We ran B2GP-PLYP-D3(BJ)//ωB97X-D3(BJ) on the gas-phase dissociative electron attachment e⁻ + Ru(dmbd)(CO)3 → Ru(dmbd)(CO)2⁻ + CO (dmbd: 2,3-dimethylbutadiene) (remark: not checked against measurements) and found that its thermodynamic energy threshold E_thr at 0 K is 0.62 eV.

When the argon–hafnium neutral-atom pair in isolation (lowest electronic state found, unrestricted calculation) is calculated with scalar-relativistic r2SCAN, the 2M_S at R = 0.7 Å is 0.00, the 2M_S at R = 0.8 Å is 0.00, the 2M_S at R = 0.9 Å is 0.00, the 2M_S at R = 1 Å is 2, the 2M_S at R = 1.6 Å is 2 and the 2M_S at R = 1.8 Å is 2.